| Formula | Space group | Case | Method | Lowest ω_opt(Γ) (< 0 if imaginary) [cm⁻¹] |
|---|---|---|---|---|
| Br3 Cs1 Li2 | P4̄m2 | - | LDA | 50.79 |
| Mg2Y3Al | P-3m1 | - | SevenNet-l3i5 (machine-learned potential) | 79.26 |
| La2 Nb1 O8 Ta1 | C2 | - | SevenNet-l3i5 (machine-learned potential) | 95.47 |
| Ag1 Mn1 Si1 | P4/nmm | - | SevenNet-0 (machine-learned potential) | 57.74 |
| Li2HCl | R-3m | - | PET-OMat-S (machine-learned potential) | 176.3 |
| Mo5 Nb1 Ta2 | I4/mmm | - | PET-MAD-S 1.6 (machine-learned potential) | 111.2 |
| Cr1 N5 Nb2 Ta2 | P6̄m2 | - | PET-OMat-S (machine-learned potential) | 68.79 |
| Mg2 O7 Zn5 | Imm2 | ordered Imm2 structure with 29% unlike-atom pairs | rigid-ion Morse (force field) | 51.86 |